Formula, Symmetry, System, Functional, Remark, Result
β-Si3N4(0001) surface terminated with 6.0 NH2 and 6.0 NH per nm², -, "band of the twist of NH2 bonded to Hf and Si (mixed with the wag of NH2 bonded to Hf and Si; the higher in wavenumber of 2 such; one mode per cell) at the reacting site before the step N-HfCl(NH2)2* + NH3 → N-Hf(NH2)3* + HCl (earlier: HfCl4 binds at N-H and loses Cl as HCl, then NH3 replaces the grafted group's Cl with NH2, releasing HCl (twice)), A_cell = 1.5 nm²", PBEsol, such values missed their lab check in r2SCAN+rVV10, harmonic vibrational frequency 1048 cm^-1
CoAl, Pm-3m, "under a constant hydrostatic pressure of 8 GPa, in tension along [111], other stresses relaxed, stress and strain counted from the hydrostatic state", RPBE, -, tensile Cauchy stress σ at a strain of 1% 3.53 GPa; tensile Cauchy stress σ at a strain of 2.5% 8.26 GPa; tensile Cauchy stress σ at a strain of 5% 14.7 GPa; tensile Cauchy stress σ at a strain of 7.5% 19.8 GPa; tensile Cauchy stress σ at a strain of 10% 23.6 GPa; tensile Cauchy stress σ at a strain of 12.5% 26.5 GPa
Ga vacancy near the pseudomorphic Al0.25Ga0.75N/GaN(0001) interface, -, "distance 1.6 Å into the Al0.25Ga0.75N from interface 1, Ga-face GaN(0001) against Al0.25Ga0.75N, site coordinated by 4 N", HSE06, one site in one model; the defect moves or rebonds away from this site; a broken-symmetry spin state; this method missed its lab check, "effective electron correlation energy, U_eff, of the defect in charge state +2 -0.15 eV; effective electron correlation energy, U_eff, of the defect in charge state +1 -0.18 eV"
amorphous GeSe, -, "reaction Ge-Se + NH3 → Ge-NH2 + H-Se of one molecule with one Ge-Se bond, lowest found in a search over such bonds", r2SCAN on r2SCAN+rVV10 geometries, "barely checked against measurements; a learned potential made the glass; probably about 0.2 eV too low, to judge by coupled cluster on molecules", transition-state energy relative to the gas-phase molecule and pristine glass 1.30 eV
gas-phase dissociation Si(NMe2)3⁺ → Si(NMe2)2 + NMe2⁺ (rearranged), -, -, ωB97M-V//ωB97X-D3(BJ), not checked against measurements, dissociation energy at 0 K 2.86 eV
"V_O filled by one H in amorphous In-Sn-O, In:Sn = 9:1", -, "EF = E_CBM, μ referenced to ½O2 and ½H2", HSE06 (relaxed in HSE06), "a learned potential made the glass; not checked against measurements; some of its traps are shallow in r2SCAN, and may ionise in a larger cell", σ of the defect formation energy E^f over all sampled sites for q = +1 0.52 eV
InGaZnO4, -, "recoiling O atom, layered, Ga/Zn-ordered structure, axes b < a < c, bonded to 2 Ga and 2 Zn, 182-atom cell at 0 K, kicked about 3° off the line of one of its bonds, towards that neighbour, 3° from pointing at a bonded neighbour, 82° from the c axis, on a line that passes 0.1 Å from the Ga atom 1.9 Å ahead, one trajectory after a recoil of 35.7 eV", r2SCAN molecular dynamics, "may be off, as a trajectory didn't conserve energy well", PKA displacement magnitude Δr(t = 27.52 fs) 1.74 Å; PKA displacement magnitude Δr(t = 41.48 fs) 2.97 Å; PKA displacement magnitude Δr(t = 63.49 fs) 3.76 Å; PKA displacement magnitude Δr(t = 95.24 fs) 4.38 Å; PKA displacement magnitude Δr(t = 140.24 fs) 5.01 Å; PKA displacement magnitude Δr(t = 207.74 fs) 4.92 Å
fluorinated α-Al2O3(0001) (15.3 bridging F/nm²), -, "C atom (in CH2; bonded to 2 H, and to F and Al of the surface) of reacted CH2 (turned into CH2F (with F from the slab, on Al)), surface concentration Γ = 0.73 nm⁻²", r2SCAN ΔSCF on r2SCAN+rVV10 geometries, "its lab check passed, but had no case like this; other products may be lower", BE(C 1s) relative to E_vac of the surface prior to adsorption (single-line experimental calibration) 291.79 eV